Calculations on Au₃Cu₃Sn₂ in Amm2 with DFT (PBEsol) yield a longest distance from Sn to its first shell of neighbours of 3.088 Å.

With DFT-LDA, we obtain for In4TeSe2S in P3m1 (remark: doubtful: it includes the strain energy of another functional's geometry) an energy of formation of -0.42 eV/atom.

Calculations on SnWSe₄ in P2/m (at 1 gigapascals) with DFT (PBE) yield a density of states within about 0.2 eV of the Fermi level of 0.389 states/eV per atom.

Calculations on RuPt in P4/mmm ((001) in-plane biaxial strain of -0.8%) with DFT-LDA yield a volume of 13.7 Å³/atom.

With PBE+D3(BJ), we obtain for 2H-NbS₂ in P6₃/mmc a volume of 18.7 Å³/atom.

Calculations on NaInTe₂ in I4/mcm (at 0.5 gigapascals) with DFT (PBEsol) yield a mean electron mass of 0.21 m_e.

Calculations on Ba₃ZrHf₂O₉ in P3̄m1 with DFT (r2SCAN) yield a mean electron mass of 0.51 m_e.

With DFT (PBEsol), we obtain for ScGaNb₂O₈ in C222 (remark: doubtful) a hole mass (harmonic mean over directions) of 7.011 m_e.